DFT results

compound  symmetry  theory  cation-site adsorption energy of CO relative to that of H<sub>2</sub>O [eV]  E<sub>ads</sub>(CO) on a metal or metalloid ion [eV]  E<sub>ads</sub>(H<sub>2</sub>O) on a metal or metalloid ion [eV]
scheelite-type strontium molybdate(001) surface  I4<sub>1</sub>/a  r2SCAN+rVV10  0.51  -0.38  -0.89